Simulation summary

Crystal; Space group; System; experimental value; Functional; Remark; Result
tetragonal Mg2EuH6; P4/mmm; -; -; PBEsol; -; largest on-site spin moment 6.656 μB
Fr2WOCl5; I4mm; F substituting for O, 1 in 4; -; PBEsol; doubtful: the cell isn't fully relaxed; near-Fermi-level density of states (DOS, window half-width ≈ 0.4 eV) 0.445 states/eV per atom
tetragonal Co5Sb4; I4/m; -; -; PBEsol; -; "near-Fermi-level density of states (DOS, window half-width ≈ 0.4 eV) 1.028 states/eV per atom; spin polarisation of the electronic states near the Fermi level -26.05 %; largest on-site spin moment 0.983 μB"
monoclinic lanthanum dititanate (La2Ti2O7); C2/m; (110) surface, 17.3 Å film; -; vdW-DF-cx; -; electron affinity (EA) 2.06 eV
tetragonal Pd4Mo4V3Ti; I4mm; -; -; SevenNet-0 (machine-learned potential); -; "arithmetic mean of the Voigt and Reuss shear moduli 42.89 GPa; Hill-averaged Young's modulus 118.7 GPa; maximum phonon frequency at Γ (simulation cell) 236.1 cm-1; formation energy referenced to the P4/nmm phases of VMoPd and TiMoPd -1.512 meV/atom; VRH Poisson's ratio 0.384; aggregate compressional wave velocity VP 4.931 km s⁻¹"
orthorhombic CoZrSi; Pnma; titanium substitutional on zirconium, 1 in 8; -; HSE06; -; near-Fermi-level density of states (DOS, window half-width ≈ 0.4 eV) 0.458 states/eV per atom
orthorhombic CoAgCl3; Cmc2_1; 2D sheet, 2 layers; -; r²SCAN+rVV10; not the ground state; ionization energy 6.65 eV
rhombohedral AlPtBa2; R3m; -; -; WC; doubtful: it relaxed to a cell whose proportions differ from the given one's by over 8%; softest optical mode frequency at q = 0 (negative if unstable) 54.26 cm-1
orthorhombic VAgK2S4; Fddd; -; -; HISS; -; calculated direct gap Eg,dir 2.861 eV
IrAg2Zn8; Immm; (001) surface, 17.0 Å film; -; PBEsol; -; calculated band gap 0.00 eV
HfPtPd2; Cmcm; (001) surface, 4.6 Å film; -; PBEsol; -; surface energy σ 1.88 J/m²
PbO2; Pnma; Sn substituting for Pb, 1 in 8; -; r2SCAN; -; near-Fermi-level density of states (DOS, window half-width ≈ 0.4 eV) 0.448 states/eV per atom
B3P2As; Pmm2; Ge substituting for B (site 2 of 4), 1 in 12; -; r2SCAN; -; "cell parameter a 3.317 Å; cell parameter along the b axis 10.01 Å; c-axis length 4.654 Å; avg. dopant–NN distance (4 neighbors) 2.268 Å; volumetric strain based on volume per atom 4.731 %"
hexagonal Sn2Fe3Ge; P6/mmm; arsenic substitutional on germanium, 1 in 6; -; r2SCAN; not the ground state; ΔE_sub -0.18 eV
rhombohedral Sb4SiSe7S; R3m; -; -; HSE06; -; "50th-percentile optical transition energy 4.006 eV; formation energy referenced to the F-43m phases of Sb4SiSe8 and Sb4SiS8 -4.442 meV/atom"
monoclinic Pd4La3Ge4; C2/m; bismuth substitutional on germanium (5-fold site), 1 in 12; -; r2SCAN; -; near-Fermi-level density of states (DOS, window half-width ≈ 0.4 eV) 0.604 states/eV per atom
AgAuTa; -; (110)-cut slab, about 8 Å thick, with Cu for the outermost Ag; -; PBEsol; -; "mean nearest-neighbour distance 2.705 Å; z_max − z_min of the atomic positions 6.009 Å; dNN between a substituted site and the rest of the film 2.619 Å"
tetragonal yttrium tetraboride (YB4); P4/mbm; silver substitutional on yttrium, 1 in 8; -; HSE06; -; ΔE_sub 4.98 eV
monoclinic WMo5TaNb2; Cm; -; -; PET-OMat-S (machine-learned potential); -; heat of formation -0.09 eV/atom
monoclinic SnCdCu2S3Se; Cm; -; -; HSE06; doubtful; calculated maximum bandgap in the neighbourhood of the Fermi energy 1.080 eV
MgSnIn4S8; R3m; Pb substituting for In (6-fold site), 1 in 8; -; PBEsol; -; ΔE_sub 0.50 eV
rhombohedral silver chloride (AgCl); R3m; (11-20) surface, 4.2 Å film; AgCl (Fm-3m): ionisation energy = 7.55 eV (UPS); HSE12; -; ionization energy 7.07 eV
monoclinic PbLi2Rb2O4; C2/m; (010) surface, 3.4 Å film; -; PBEsol; -; surface energy σ 0.63 J/m²
MnInI3; -; (110)-cut slab, about 8 Å thick (on the ordered crystal's own axes), with Br for the outermost I; -; HSE12; -; calculated band gap 3.35 eV